Q: What does r2SCAN give for an In atom (bonded to 5 O at 2.02 to 2.40 Å) in low-density a-InGaZnO4 (ρ = 4.75 g/cm³) (defect-free, melt-quenched sample 7) (remark: such values missed their lab check, which had only other elements; a learned potential made the glass)?
A: The quadrupole coupling C_Q of ¹¹⁵In is 217 MHz and the field-gradient asymmetry η is 0.53.